Calculated properties

When N on S's site next to N on S's site in 2H-WS2 (space group P63/mmc) (2H polytype, at the measured lattice, charge 0) is calculated with r²SCAN (remark: such values missed their lab check, which had only other elements), the initial-state W 4f core-level shift ΔEB with respect to the perfect crystal for the atom at 1.3 Å from the defect centre is 0.12 eV, the initial-state contribution to the W 4f XPS binding-energy shift from the pristine crystal, averaged over 2 atoms 2.6 Å from the defect centre is -0.07 eV, the initial-state S 2p ΔBE referenced to the defect-free host (1 atom, distance to defect center 2.7 Å, algebraic minimum over 2 nonequivalent sites at that distance) is -0.24 eV, the S 2p BE shift vs. defect-free bulk in the initial-state approximation (single atom 2.7 Å from the defect centre, higher-valued of 2 environments at this distance) is -0.09 eV, the initial-state contribution to the S 2p XPS binding-energy shift from the pristine crystal, averaged over 2 atoms 3.1 Å from the defect centre is -0.24 eV and the initial-state contribution to the W 4f XPS binding-energy shift from the pristine crystal, averaged over 2 atoms 3.3 Å from the defect centre is 0.03 eV.